DFT results

We ran RPBE on vacancy-trapped sulfur in cobalt (Fm3̄m) (ferromagnetic phase, 12 Co in the first coordination shell of S) and found that its closest S-Co contact is 2.55 Å and its d(S–V_Co) with the vacancy at the nearest ideal Co site is 0.00 Å.